We ran LC-ωPBE-D3(BJ)/SMD//B3LYP-D4 on Si–N bond cleavage in Si(OH)3-NHSiF3 (silicon nitride cluster model) via acid hydrolysis with aqueous H3O⁺ (3 further explicit waters, etchant at 1 mol/L, associative path) (remark: this method missed its lab check; probably too high, as the hydronium must stay beside the bond) and found that its Gibbs free energy of association of the separated reactants into the reactant complex at 25 °C is 34.2 kJ/mol, its Gibbs energy of activation Δ‡G for TS1 measured from the isolated reactants (formation of the Si-O bond, 25 °C) is 86.6 kJ/mol, its ΔG(separated reactants → intermediate adduct) at 25 °C is 58.9 kJ/mol, its Gibbs free energy ΔG at 25 °C of the second transition state, in which the Si–N bond breaks and H is transferred, referenced to infinitely separated reactants is 57.4 kJ/mol and its Gibbs energy ΔG of the post-reactive complex relative to the reactants at infinite separation (25 °C) is 19.2 kJ/mol.

We ran PBE0-D3(BJ)/SMD//B3LYP-D4 on the aqueous cleavage of the V-O bond of VO(OH)2-OVO(OH)2 (a cluster model of V2O5) by H3PO4 (3 further explicit waters, etchant at 1 mol/L, an alternative to the lowest path found, a path on which the metal first binds the new group) (remark: this method missed its lab check; the metal has fewer neighbors than in many solids, so may react far more easily than its film; the metal may hold too few waters; ωB97M-V's barriers on metals are below measured ones; forms with a further bridge, which can be much lower, were left out) and found that its free energy of activation ΔG_act (25 °C, max. rise from reactants or any prior minimum) is 59.0 kJ/mol.

When W substituting for Si at the (103)[010] symmetric tilt grain boundary in C11b WSi2 (one antisite atom per 1.00 nm²) is calculated with GGA-PBEsol (remark: not checked against measurements), the segregation energy at the most stable site, relative to a substitutional site in bulk WSi2 (negative = favorable segregation) is -1.87 eV.

We ran r²SCAN on wurtzite-type ZnO containing 2.08 at.% substitutional selenium on an anion basis (stress-free, Zn48O47Se cell) (remark: not checked against measurements) and found that its kt^2 is 7.6 %.

We ran scalar-relativistic r2SCAN on an isolated Fe⁰–Lu⁰ atom pair (lowest electronic state found, relative to the separate atoms) (remark: not checked against measurements) and found that its two-body interaction energy at 0.3 Å separation is 10128.6 eV, its two-body interaction energy at 0.35 Å separation is 6715.4 eV, its two-body interaction energy at 0.4 Å separation is 4531.1 eV, its two-body interaction energy at 0.45 Å separation is 3133.3 eV, its two-body interaction energy at 0.5 Å separation is 2226.6 eV and its two-body interaction energy at 0.6 Å separation is 1190.8 eV.

We ran optB88-vdW on rev-vdW-DF2 geometries on an ordered monolayer of the phosphonic acid C12H24F3O3P (R-PO(OH)2 → RPO3H* + ½ H2, R = 12,12,12-trifluorododecyl) on clean ruthenium (0001) surface (3.17 molecules per nm², 1 per cell) (remark: not checked against measurements; noisy by about 0.05 eV) and found that its substrate work function before coating is 5.32 eV.

When O vacancy with added Cl near the amorphous HfO2/amorphous InGa3Zn2O8 interface (0.7 Å into the amorphous InGa3Zn2O8 from interface 1) is calculated with r²SCAN (remark: one site in one model; includes a wider rearrangement of the stack; not checked against measurements), the binding energy with respect to atomic Cl (positive = exothermic binding), q = +1 → +1 is 3.63 eV.

When the gas-phase dissociation WO2(NH2)⁺ → WO(NH2)⁺ + O is calculated with ωB97M-V//ωB97X-D3(BJ) (remark: not checked against measurements; a ground state's spin is unsure), the dissociation energy (T = 0 K) is 6.34 eV.

We ran r2SCAN+rVV10 on the band of the bend of OH bonded to two Hf (the lower in wavenumber of 2 such; one mode per cell) at the reacting site after the step OH* + aniline → NHPh* + H2O on hydroxylated m-HfO2(-111) (2.3 terminal OH and 2.3 μ-OH per nm²) (1.3 nm² cell) (remark: such values missed their lab check in r2SCAN+rVV10; the product may have lower forms) and found that its ω_harm is 658 cm⁻¹.

We ran r²SCAN on shear displacement of 1/2[1-10] across the (111) slip plane in beryllium selenide [F-43m, No. 216] (in the glide set) (remark: not checked against measurements) and found that its unstable stacking fault energy γ_usf with relaxation only normal to the slip plane is 3325 mJ/m², its fractional slip displacement at the energy maximum, relaxed only along the plane normal is 0.5 and its maximum restoring stress, relaxation along the plane normal only is 31.65 GPa.

When one NH3 molecule in hydrogenated amorphous silicon carbonitride (SiCN:H) with 39% H (modelled as Si36N22C28H54) (at one cell's lowest site, centred 2.35 Å from the nearest atom of the undisturbed glass, closest contact N to H 2.24 Å, at rest) is calculated with r2SCAN+rVV10 (remark: the glass is a bond-switching model), the highest harmonic frequency of the guest (host atoms fixed) is 3550 cm⁻¹, the 2nd highest harmonic eigenfrequency of the guest with the glass immobilised is 3540 cm⁻¹, the harmonic wavenumber ν̃ of the 3rd highest guest mode in a rigid glass matrix is 3420 cm⁻¹, the harmonic wavenumber ν̃ of the 4th highest guest mode in a rigid glass matrix is 1640 cm⁻¹, the harmonic wavenumber ν̃ of the 5th highest guest mode in a rigid glass matrix is 1630 cm⁻¹ and the harmonic wavenumber ν̃ of the 6th highest guest mode in a rigid glass matrix is 1070 cm⁻¹.

When Ti(HCl)(NH)(a) → Ti(NH)(a) + HCl(a), TiN(100), N/Ti termination is calculated with harmonic transition-state theory on RPBE//rev-vdW-DF2 (remark: freeing the products takes more than this barrier; only an estimate, as no saddle converged; a reactant or product has no intact minimum; further bonds break past the saddle), the 200 °C forward rate constant, log10(k/s⁻¹) is 9.5, the 300 °C forward rate constant, log10(k/s⁻¹) is 10.1 and the 400 °C forward rate constant, log10(k/s⁻¹) is 10.6.